Crystal  Symmetry  System  Theory  Result
PbMgZnSe3  P3m1  on the lattice of PbCdZnSe3  HSE06  ⟨dNN⟩ 2.632 Å; average of the 4 shortest interatomic distances from the Mg site 2.592 Å
Li4NCl  R-3m  under biaxial strain of +3% in the (10-10) plane, other dimensions fixed  PBEsol  ⟨dNN⟩ 2.086 Å; distance from lithium to the closest atom in its first coordination shell 1.935 Å; distance from lithium to the furthest atom in its first coordination sphere 2.164 Å
Cu4P3S4  P-1  keeping the Cu4P3Se4 lattice  r²SCAN  ⟨dNN⟩ 2.165 Å; avg. 1NN shell distance (S site) 2.383 Å
zirconium titanate  Pmmm  [010] axis strained by +2.4%, remaining dimensions unchanged  r²SCAN  ⟨dNN⟩ 2.025 Å; distance from oxygen to the closest atom in its first coordination shell 2.008 Å; distance from oxygen to the furthest atom in its first coordination sphere 2.165 Å